Computed values

When a surface Al atom (bonded to 3 N, and to O of the adsorbate; 1.8 Å below the adsorbate-free surface's top heavy atom; Al-N 1.88 to 1.89 Å, Al-adsorbate O 1.77 Å) beside intact adsorbed acetylacetone (enol) on AlN(0001), with three F for every four top Al atoms (coverage 1.00 per nm²) is calculated with PBEsol ΔSCF on r2SCAN+rVV10 geometries (remark: its lab check passed, but had no case like this; the slab has an unscreened polarization field; the slab's own field lowers the top's lines by roughly 0.55 eV against the substrate's; its calibration, in a metal, may not carry over; a bond of the surface opens), the Al 2p3/2 binding energy (referenced to the vacuum level of the adsorbate-free surface, calibrated to one measured line) is 79.87 eV. When the band of the bend of SiH bonded to three Si (the higher in wavenumber of 2 such; one mode per cell) at the reacting site after the step Si-H* + Ir(acac)3 → Si-Ir(acac)2* + Hacac on Si(100)-(2×1), with one H on each dimer atom (1.2 nm² cell) is calculated with rev-vdW-DF2 (remark: the product may have lower forms), the ω_harm is 653 cm-1. We ran HSE06-D3(BJ)//r2SCAN+rVV10 on the reaction O-VO(OiPr)2* + H → O-VO(OiPr)* + iPrOH (ligand's removal by a hydrogen atom; following O-H* + VO(OiPr)3 → O-VO(OiPr)2* + iPrOH; the grafted V is bonded to one O of the surface) on α-cristobalite SiO2(101) with 4.9 single Si-OH groups per nm² (1.63 nm² surface cell) (remark: not checked against measurements) and found that its activation energy from the adsorbed state is 0.29 eV, its ΔE‡ measured from the infinitely separated reactants is 0.27 eV, its activation energy of the reverse reaction starting from the adsorbed products is 2.76 eV and its Ea,overall incl. desorption (largest energy increase from any state to a later one) is 1.10 eV. We ran ωB97X-D3(BJ) on the gas-phase protolysis Al(NH2)2Cl + NH3 → Al(NH2)3 + HCl and found that its length of the reacting Al–Cl bond in the first reactant is 2.10 angstrom, its Mayer bond order of the first reactant's reacting aluminum–chlorine bond is 1.15, its first reactant's Hirshfeld charge on aluminum is 0.58 e, its reacting H-N bond distance in reactant 2 is 1.01 angstrom and its H-N Mayer BO (reacting bond, reactant 2) is 1.00. We ran HSE06 on r2SCAN geometries on a recoiling O atom in InGaZnO4 (layered Ga/Zn-ordered structure (b < a < c), PKA bonded to 2 Ga and 2 Zn, 182-atom supercell at 0 K, recoil along [0.73 1 0.09], 38° from aiming at a bonded neighbour, passing 0.5 Å from the O atom 3.2 Å ahead, one trajectory after a 15.7 eV recoil) (remark: not checked against measurements) and found that its total formation energy of the relaxed residual defects is 5.95 eV. When an O atom (neighbours Zn at 1.85 Å (which has 4 O), Zn at 1.97 Å (4 O), In at 2.19 Å (5 O), Zn at 2.28 Å (5 O); 2.81 Å from the defect) at an O vacancy with one H 2.2 Å away (charge -1; as H on metal; the missing O was bonded to 1 In and 2 Ga; the metals nearest to the vacant site are Ga at 1.0 Å, Ga at 1.8 Å, In at 2.7 Å, In at 3.0 Å and Zn at 3.4 Å) in amorphous InGaZnO_x (In/Ga/Zn molar ratio 2/1/1) is calculated with HSE06 ΔSCF on r2SCAN geometries (remark: not checked against measurements; a learned potential made the glass; metals trap two of the electrons, and in HSE06 such forms are almost never as stable as charge +1; without the cell's charged background, about 0.2 eV higher per unit of positive charge), the O 1s core-level binding energy shift relative to the O average in the defect-free film is -0.26 eV. When an ordered monolayer of the sulfonic acid C4H10O3S (R-SO3H → RSO3* + ½ H2, R = butyl) on pristine (100) face of TiN (Γ = 3.74 molecules nm⁻², 1/cell) is calculated with optB88-vdW on rev-vdW-DF2 geometries (remark: not checked against measurements; noisy by about 0.05 eV), the φ (uncoated substrate) is 3.20 eV. We ran r2SCAN+rVV10 on rhenium cluster containing 3 atoms, supported on titanium(0001) (lowest-energy geometry found, no chemical reaction with the support) (remark: this method missed its lab check; the slab's magnetism may be an artefact) and found that its island binding energy per atom with respect to well-separated adatoms (> 0 if bound) is 0.36 eV, its dissociation energy for loss of one atom as an isolated adatom is 0.64 eV, its formation energy per atom relative to the bulk metal is 1.39 eV and its per-atom atomization energy of the supported cluster, to free atoms and the bare surface is 6.57 eV. We ran harmonic transition-state theory on rev-vdW-DF2 on the elementary step RuF5* → RuF4* + F* on Zn-covered Ru(0001) with 15.7 preadsorbed Zn atoms per nm² (surface cell area 1.02 nm²) (remark: this method missed its lab check on clean surfaces' barriers; may be too fast, as any rise to the separated fragments isn't counted) and found that its log10 of the probability of reaction per surface impingement from the gas at 300 °C is 0.0. We ran HISS on Al on Ga's site next to Be on Ga's site in wurtzite GaN (P63mc) (net spin 1 μB at charge 0 and 0 μB at charge -1) (remark: this method missed its lab check) and found that its E(0/-1) - E_VBM is 0.92 eV and its E_CBM - E(0/-1) is 3.14 eV. When reacted HBr (split into Br (with no bond to the surface) and H (on N)) on a-Si3N4 carrying 4.3 F and 4.3 NH per square nanometre (0.86 nm⁻² coverage) is calculated with r2SCAN on r2SCAN+rVV10 geometries (remark: one small patch, and a learned potential made the glass; the surface is metastable, as it has a lower form; other products may be lower), the adsorbate-induced VL shift vs. the surface before adsorption is 1.26 eV. We ran HSE06//r2SCAN+rVV10 on the removal of one surface atom as SiH2(g) on initially bare Si0.5Ge0.5(100), with buckled dimers (p(2×2)), after adsorbing 8.2 H per nm² (1.23 nm² cell) (remark: not checked against measurements; a rebuilt layer, which a real surface needn't reach; an upper bound; one random arrangement of the alloy) and found that its energy cost of removal at the easiest site found, with any ligands abstracted from the surface is 4.66 eV. When a cadmium dopant on an yttrium site in rhombohedral YOF is calculated with r2SCAN with HSE06 band edges (remark: a charge may not be stable; the carriers may be the host's own; a further charge may be stable; this method missed its lab check), the lowest thermodynamically stable charge state is -4 e. We ran binary-encounter-Bethe (BEB) theory on Hartree-Fock orbitals with an ωB97M-V threshold on gaseous AsOCl2 (name: dichlorooxoarsenic) (remark: this method missed its lab check; its ionization threshold is unsure) and found that its maximum total electron-impact ionization cross section is 9.96 Å². We ran r2SCAN+rVV10 on a perovskite SrHfO3 supercell of 8 formula units with 2 Hf replaced by Er and 1 O removed (lowest-energy ordering sampled, stress-free Pm structure, pseudocubic axes labeled so that a ≤ b ≤ c) (remark: not checked against measurements; includes local shifts around the defects) and found that its avg. Hf polar shift ∥ a is 0.000 angstrom, its b component of the average Hf polar displacement is 0.024 angstrom, its site-averaged Hf polar displacement δc is 0.027 angstrom and its P_ionic from formal oxidation states is 3.0 μC cm⁻². When a surface O atom (bonded to Ge, and to Al of the adsorbate; 0.1 Å above the adsorbate-free surface's top heavy atom) beside the adsorbed product of the step O-H* + AlCl3 → O-AlCl2* + HCl on Ge(100)-(2×1), with one OH and one H on each dimer, and every OH on the same side of the row (coverage 0.78 per nm²) is calculated with r2SCAN on r2SCAN+rVV10 geometries (remark: the product may have lower forms), the ground-state Bader charge of O is -1.41 e and the final-state Bader charge of O, including the core-hole charge is -0.83 e. We ran RPBE + harmonic transition-state theory on rescaled rev-vdW-DF2 geometries and vibrations on B diffusion toward the bulk at the Mo(100) surface (B areal density 1.3 nm⁻², initial state: most stable surface site, final state: most stable subsurface site no deeper than 2.15 Å) (remark: not checked against measurements; the saddle leads to a state with a displaced host atom) and found that its log₁₀(k/s⁻¹) at 200 °C is -9.3, its log₁₀(k/s⁻¹) at 300 °C is -5.4 and its log₁₀(k/s⁻¹) at 400 °C is -2.6. We ran PBEsol on r2SCAN+rVV10 geometries on the short-circuited TiB2(0001)/Pca2_1-ZrO2(001)/TiB2(0001) heterostructure with each electrode terminated by its Ti plane (8 cation layers thick, AlB2-type TiB2 strained to match the film, abrupt interfaces, single domain, polarization referenced to cubic fluorite) (remark: not checked against measurements; the film became distorted at an interface) and found that its internal electric field along the film normal (positive along the polarization) is -1.8 MV/cm. When the Si-Si bond of SiH2-Si on an edge of an H-terminated ten-atom silicon cluster (a (100) surface model), oxidized by peroxyacetic acid in the presence of HF in water (3 extra waters included explicitly, relative to the preassociated etchant at 1 M, multistep oxidation path) is calculated with ωB97M-V/C-PCM//B3LYP-D4 (remark: this method missed its lab check; the change with temperature is unreliable), the base-10 logarithm of the per-bond Eyring rate in s⁻¹ at 80 °C and a pre-associated etchant concentration of 1 mol L⁻¹ is -8.4. When rs-GaN with 4.17 cation% Be and 4.17 cation% Ge (0 GPa, Ga44Be2Ge2N48 quasirandom supercell, single configuration) is calculated with r2SCAN+rVV10, the average effective coordination number of Ga is 5.9, the average bond length of Ga is 2.100 angstrom, the average effective coordination number of Ge is 5.9, the average bond length of Ge is 2.031 angstrom, the average effective coordination number of Be is 3.0 and the average bond length of Be is 1.716 angstrom. When the reaction Al(EtCp)(CH3)* → Al(CH3)* + (EtCp)* on Al-terminated NiAl(100) is calculated with harmonic transition-state theory on RPBE//rev-vdW-DF2 (remark: an adsorbate's ring lies on the surface, and has nearly left its metal), the log10 of the forward rate constant in s⁻¹ at 200 °C is 10.5, the log10 of the forward rate constant in s⁻¹ at 300 °C is 11.1 and the log10 of the forward rate constant in s⁻¹ at 400 °C is 11.5. We ran r²SCAN on a Ga atom (bonded to 4 O and 1 H; to 4 O without the defect; 1.94 Å from the defect) at an O vacancy with one H 2.6 Å away (charge -1; as H on metal; the missing O was bonded to 3 In; the metals nearest to the vacant site are In at 1.5 Å, In at 2.0 Å, In at 2.3 Å, Ga at 3.1 Å and Zn at 3.2 Å) in amorphous InGaZnO_x (In/Ga/Zn molar ratio 2/3/1) (remark: not checked against measurements; a learned potential made the glass; metals trap two of the electrons, and in HSE06 such forms are almost never as stable as charge +1; without the cell's charged background, about 0.2 eV higher per unit of positive charge; with the core hole its sign may differ) and found that its initial-state chemical shift of the Ga 1s binding energy from its mean in the defect-free film is -0.22 eV and its Ga 1s binding energy shift without final-state effects, relative to the same atom in the absence of the defect is -0.17 eV. When the ligand transfer Cl* + H(Me2amd) → Me2amd* + HCl (Me2amd = N,N'-dimethylacetamidinate), which hands Me2amd to a top Hf atom (originally bonded to 4 O and 3 Cl) on chlorinated m-HfO2(-111), Cl areal density 9.2 × 10¹⁴ cm⁻² (1.31 nm² surface cell) is calculated with r2SCAN+rVV10 (remark: not checked against measurements; includes the strain of a crowded layer), the E_ads of the reactant prior to reaction (more negative = stronger binding) is -0.48 eV and the ΔE_rxn (separated reactants → separated products, lowest-energy surface configuration found) is 1.02 eV. When vacancy-compensated Be-doped ZrO2 in the antipolar Pbca structure, 3.12% Be on cation sites, 1.56% V_O on O sites (polar-phase (001) in-plane lattice, ε∥ = 0%, this phase in its lowest-energy epitaxial orientation, single quasirandom Zr31BeO63 supercell) is calculated with HSE06 on r2SCAN+rVV10 geometries (remark: not checked against measurements), the energy referenced to the polar Pca21 film is -3.4 meV per formula unit.